DFT results

r2SCAN+rVV10 run on β-niobium oxynitride(11-1) finished: surface formation energy = 1.57 J/m^2
DFT (r2SCAN) run on tetragonal Ca2TaSi6N11(211) (space group P4bm) (remark: perhaps lowered by a distortion) finished: surface formation energy = 1.86 J/m^2
DFT (r2SCAN) run on Aurivillius-phase strontium bismuth tantalate(111) (space group Cmc21) finished: surface formation energy = 0.99 J/m^2
DFT (r2SCAN) run on monoclinic Sn3WO6(110) (space group C2/m) finished: surface formation energy = 0.27 J/m^2